Computed values

LuY2Cu in P4/mmm / HSE (remark: doubtful: it includes the strain energy of another functional's geometry) / E_form: -0.1 eV per atom
CaScSe2 in P4/mmm / RPA@r2SCAN / E_form: -1.9 eV per atom